DFT results

DFT-LDA run on K2SeS in P63mc, +4.5% biaxial strain in the (0001) plane, other dimensions held finished: E_strain = 21.43 meV/atom, average of the two in-plane principal stresses (tension taken as positive) = 2.415 GPa